Within DFT (PBE), the (010) surface of Ta2O5 (Cmmm) (6.5 Å film) (remark: doubtful: it includes the strain energy of another functional's geometry) is found to have a specific surface energy of 0.6 J/m². Within vdW-DF-C09, the (110) face of Rb₃BrI₂ (No. 123) (9.1 Å film) (remark: doubtful: it includes the strain energy of another functional's geometry) is found to have a specific surface energy of 0.3 J/m². Within DFT (PBE), the (110) face of W (13.5 Å film) (remark: doubtful: it includes the strain energy of another functional's geometry) is found to have a specific surface energy of 3.3 J/m². As measured, W (Im-3m) has a mean surface energy of 2.9 J/m² (crystal-vapour). Within RPBE, the (111) face of Pd (8.9 Å film) (remark: doubtful: it includes the strain energy of another functional's geometry) is found to have a specific surface energy of 1.0 J/m². When Pd (fcc, Fm-3m) is measured, the mean surface energy is 2.1 J/m².